First-principles data

r²SCAN+rVV10 predicts that Ba2ScMg2Bi4 [C2/m] has a real dielectric function ε1(633 nm) of 10 and an imaginary part of the relative permittivity at 633 nm of 11. r2SCAN predicts that Ni6Zn5In [Immm, orthorhombic] has a real dielectric function ε1(633 nm) of -8.7 and an imaginary part of the relative permittivity at 633 nm of 13. r2SCAN gives Ba4PdPt3 [Pmm2, orthorhombic] a real dielectric function ε1(633 nm) of 5.0 and an imaginary part of the relative permittivity at 633 nm of 12. r2SCAN gives Pd5Au5Zn2 [C2/m, monoclinic] a real dielectric function ε1(633 nm) of -7.5 and an imaginary part of the relative permittivity at 633 nm of 15. r²SCAN+rVV10 predicts that AsTe5 [Cmmm] has a real dielectric function ε1(633 nm) of -28 and an imaginary part of the relative permittivity at 633 nm of 15. r2SCAN predicts that ordered Zr3In0.5Al0.5 [Pm-3, cubic] has a real dielectric function ε1(633 nm) of -6.9 and an imaginary part of the relative permittivity at 633 nm of 23. r2SCAN predicts that Mg4PdGa3 [P4/mmm, tetragonal] has a real dielectric function ε1(633 nm) of -23 and an imaginary part of the relative permittivity at 633 nm of 11. r2SCAN gives Pd4InSe8 [F-43m, cubic] a real dielectric function ε1(633 nm) of 9.1 and an imaginary part of the relative permittivity at 633 nm of 14. r2SCAN predicts that antiperovskite Mn3PdN has a real dielectric function ε1(633 nm) of 3.9 and an imaginary part of the relative permittivity at 633 nm of 16. r²SCAN+rVV10 gives Rb2IrBr2Cl4 [I4/mmm] a real dielectric function ε1(633 nm) of 3.6 and an imaginary part of the relative permittivity at 633 nm of 0.42. r2SCAN gives Sr2LaZn3 [Cmmm, orthorhombic] a real dielectric function ε1(633 nm) of -6.6 and an imaginary part of the relative permittivity at 633 nm of 15. r2SCAN predicts that ordered TaW0.2Mo0.8 [P4/mmm, tetragonal] has a real dielectric function ε1(633 nm) of -2.9 and an imaginary part of the relative permittivity at 633 nm of 16.